r2SCAN run on La4RhIn3 in P4/mmm finished: formation enthalpy = -0.64 eV atom⁻¹
r2SCAN run on Zr5Ge2Sb in I4/mcm finished: germanium electric field gradient (V_zz) = 8.66 ×10²¹ V/m², η_Q(Ge) = 0.46, magnitude of the Ge quadrupole coupling constant = 41.0 MHz, highest Ge NQR frequency = 6.72 MHz, antimony electric field gradient (V_zz) = 6.22 ×10²¹ V/m², η_Q(Sb) = 0.00
r2SCAN run on UNpNiOs in F-43m finished: average U Bader charge = 0.63 e, average Np Bader charge = 0.64 e, average Ni Bader charge = -0.30 e, average Os Bader charge = -0.97 e
r2SCAN run on Fr2HfTe3O12 in R-3m finished: average atomic basin volume of francium from Bader analysis = 37.3 Å^3, average atomic basin volume of hafnium from Bader analysis = 9.8 Å^3, average atomic basin volume of tellurium from Bader analysis = 8.4 Å^3, average atomic basin volume of oxygen from Bader analysis = 14.1 Å^3
r2SCAN run on MgAuAl2 in Cmcm finished: ε′(633 nm) = 1.2, ε_2 at 633 nm = 26
r2SCAN run on La2Ag2Sn in P4/mbm finished: lanthanum 5d occupation number per atom = 2.2, band center ε_5d − E_F of occupied La states = -1.89 eV, lanthanum 4f occupation number per atom = 0.2, band center ε_4f − E_F of occupied La states = -1.55 eV, silver 4d occupation number per atom = 9.7, band center ε_4d − E_F of occupied Ag states = -5.31 eV
r2SCAN run on Ba2Sr2Ga3 in C2/m finished: Fermi-level density of states = 0.59 per eV per atom
r2SCAN+U+rVV10 run on KAg2CuCl6 in P1 finished: Fermi-level density of states = 0.30 per eV per atom